First-principles data

Ni2FeO2(BO3) (space group Pbam), (201) surface by r²SCAN+U (remark: may be polar) → surface energy 1.26 J/m2